DFT results

Calculations on the (101̄0) facet of RhPdAs (P6̄2m) (11.1 Å film) with HSE yield a N(E) within ~0.2 eV of E_F of 0.255 states/eV per atom.